DFT results

MgF2(110), ligand transfer F* + SiCl3(CH3) → Cl* + SiFCl2(CH3), which hands Cl to a top Mg atom (originally bonded to 5 F), 1.58 nm² cell by r²SCAN+rVV10 (remark: the ligand ends on another atom) => Cl-Mg distance in the product between the atoms that were meant to bond 3.80 Å